Compound & Case & Functional & Remark & Result \\
\hline
reaction Ru(tmm)(CO)3* → Ru(CO)3* + tmm* on Ru(0001) precovered with 5.0 O per nm² & 1.59 nm² cell, tmm: trimethylenemethane & r2SCAN+rVV10//rev-vdW-DF2 & the same calculation in rev-vdW-DF2 missed its lab check on clean surfaces' barriers; DFT didn't follow the whole path; the clean surface's value is doubtful; it binds differently on the clean surface & energy of the transition state less that on the clean surface, both relative to the gas 1.09 eV \\
pair of neutral Be and Fe atoms in vacuum & lowest state identified, atoms colliding head-on, vs. initial relative kinetic energy & scalar-relativistic PBE0 & not checked against measurements & distance of closest approach (at 1000 eV) 0.2884 Å; distance of closest approach (at 3000 eV) 0.1729 Å \\
dissociation of adsorbed NH$_{2}$NH into adsorbed NH$_{2}$N and H on the N/Ti-terminated TiN(100) surface & - & harmonic transition-state theory on rev-vdW-DF2 & this method missed its lab check on barriers & log10 of the forward rate constant in s⁻¹ (200 °C) -2.5; log10 of the forward rate constant in s⁻¹ (300 °C) 0.1; log10 of the forward rate constant in s⁻¹ (400 °C) 1.9; log10 of the backward rate constant in s⁻¹ (300 °C, per site at unit coverages) 9.3 \\
beta-silicon nitride & Ge at the N position (GeN), charge +2, spin 1/2, on the N site with 3 Si at a mean 1.73 Å, about C1 symmetry, nucleus: N with 3 Si at 1.68 to 1.75 Å, 3.02 Å from the atom with the most spin & HSE & this charge is never the stable one & isotropic ¹⁴N hyperfine coupling a 18.7 MHz; axial ¹⁴N hyperfine coupling b (A∥ = a + 2b) 5.19 MHz; quadrupole coupling eQVzz/h of ¹⁴N -1.68 MHz; field-gradient asymmetry η 0.05; net spin on the atom (in its Voronoi cell) 0.095 electrons; net s spin on the atom (in its PAW sphere) 0.007 electrons \\
F–H bond cleavage (HF* → F* + H*) on Si-terminated C49-TiSi$_{2}$(021) in the a < c < b axis setting & - & harmonic transition-state theory on optB88-vdW//rev-vdW-DF2 & the same calculation in rev-vdW-DF2 missed its lab check on barriers & log10 of the forward rate constant in s⁻¹ (200 °C) 12.3; log10 of the forward rate constant in s⁻¹ (300 °C) 12.2; log10 of the forward rate constant in s⁻¹ (400 °C) 12.0; log10 of the backward rate constant in s⁻¹ (300 °C, per site at unit coverages) -0.1; log10 of the reaction probability per collision from the gas (300 °C) -0.2 \\
O-vacancy defect near the interface between SiO$_{2}$ and Si(001) & 0.2 Å into the Si from interface 2, Si coordination 2 & HISS & one site in one model; one charge is only metastable; the same calculation in HSE06 missed its lab check & transition level above valence band of Si (+2/+1) -0.05 eV; transition level above valence band of Si (+2/0) -0.47 eV; transition level above valence band of Si (+1/0) -0.89 eV \\
CH$_{3}$CH(CH$_{3}$)N/Cu(111) adsorption system & - & r2SCAN+rVV10//rev-vdW-DF2 & the same calculation in rev-vdW-DF2 missed its lab check & formation energy (against CH4(g), NH3(g) and H2(g)) 2.46 eV \\
Cu$_{2}$O(100) representing native copper oxide (bridging OH density 5.6 nm⁻²) versus a-SiO$_{2}$ (OH density 4.1 nm⁻²) & initial uptake of tricarbonyl(trimethylenemethane)ruthenium after the inhibitor acetylacetone (enol) (100 Pa; a full layer wherever it stays), precursor supplied at 10 Pa & transition-state theory on optB88-vdW//r2SCAN+rVV10 (no better than guessing on published processes) & r2SCAN+rVV10 missed its lab check on sticking probabilities; first steps on ideal surfaces, not a film's selectivity; one patch of a glass that a learned potential made; the reference surface relaxed to a lower form; the slab has a lower form; this approach missed its lab check on selectivity; uptake on oxidised Cu is rough & log10 of the uptake rate on oxidised Cu over that on SiO2 (150 °C) -20.5 \\